Computed values

Compound & Space group & System & Functional & Result \\
\hline
La8RhIr3Au3 & R-3m & 197Au Mössbauer spectrum & r²SCAN & quadrupole splitting ΔE$_{Q}$ of Au -0.23 mm/s; zz component of the Au electric-field-gradient tensor in its principal axis system -2.19 ×10²¹ V/m²; Au quadrupolar asymmetry parameter η$_{Q}$ 0.10 \\
CaAuGe$_{2}$ & Cmcm & - & r²SCAN & zz component of the Au electric-field-gradient tensor in its principal axis system -13.3 ×10²¹ V/m²; Au quadrupolar asymmetry parameter η$_{Q}$ 0.04 \\
Sm$_{2}$Pd$_{2}$In & P4/mbm & - & r²SCAN & enthalpy of formation -0.91 eV/atom \\
La$_{2}$PtCu$_{2}$ & C2/m & - & r²SCAN & zz component of the Pt electric-field-gradient tensor in its principal axis system -28.1 ×10²¹ V/m²; Pt quadrupolar asymmetry parameter η$_{Q}$ 0.98 \\
AuSbO$_{3}$ & C2/m & - & r²SCAN & zz component of the Au electric-field-gradient tensor in its principal axis system -22.8 ×10²¹ V/m²; Au quadrupolar asymmetry parameter η$_{Q}$ 0.14; magnitude of e²qQ/h at the Au site 302 MHz; highest ν$_{NQR}$(Au) 151 MHz \\
Rh$_{3}$Te$_{2}$ & Cmcm & - & r²SCAN & real relative permittivity (n² − k²) at 633 nm -0.39 \\
RbHg2F8 & P-1 & - & r²SCAN & magnitude of e²qQ/h at the Hg site 138 MHz; highest ν$_{NQR}$(Hg) 69.4 MHz \\
Al$_{2}$CrO$_{5}$ & C2/c & - & r2SCAN + spin-orbit coupling & local orbital moment on Cr with [0.63 0 1] as the spin quantisation axis -0.033 Bohr magnetons; local orbital moment on Cr with [−0.93 0 1] as the spin quantisation axis -0.021 Bohr magnetons \\
CaSnF$_{6}$ & Fm-3m & $\mathrm{F_{i}}$ defect, in the growth that favours it most & r2SCAN with HSE06 band edges & defect formation energy ΔH$_{D}$,q (q = +1, E$_{F}$ = E$_{V}$) 0.77 eV \\
chalcopyrite-type zinc silicon phosphide & - & $\mathrm{Si_{i}}$ defect & r2SCAN with HSE06 band edges & unpaired-electron count n$_{unp}$ at a net charge of +4 0.00; unpaired-electron count n$_{unp}$ at a net charge of +3 1 \\
YSc2Pt & Immm & - & r²SCAN & zz component of the Pt electric-field-gradient tensor in its principal axis system -18.1 ×10²¹ V/m²; Pt quadrupolar asymmetry parameter η$_{Q}$ 0.21 \\
SrAu$_{2}$Si & Cmcm & - & r²SCAN & zz component of the Au electric-field-gradient tensor in its principal axis system -22.0 ×10²¹ V/m²; Au quadrupolar asymmetry parameter η$_{Q}$ 0.54 \\
Rb$_{3}$TlV$_{2}$Cl$_{9}$ & C2/m & - & r2SCAN+U+rVV10 shifted to the HSE06 gap & η$_{max}$ of an ideal 0.5 μm thick solar cell (direct transitions only) 4.0 % \\
Pt$_{2}$GaSb & P-6m2 & - & r²SCAN & zz component of the Pt electric-field-gradient tensor in its principal axis system -18.0 ×10²¹ V/m²; Pt quadrupolar asymmetry parameter η$_{Q}$ 0.00 \\
ordered Bi$_{2}$Te$_{1.5}$Se$_{1.5}$ & Cm & mobile holes (h⁺) & HSE06 + spin-orbit coupling & S (600 K, doping 1e+21 cm⁻³) 54 uV/K \\
Co$_{7}$Ni$_{9}$ & Pm-3m & - & r²SCAN & per-atom electron population of the occupied Co(3d) states 7.7; band center ε_3d − E$_{F}$ of occupied Co states -3.12 eV; per-atom electron population of the occupied Ni(3d) states 8.8; band center ε_3d − E$_{F}$ of occupied Ni states -2.44 eV \\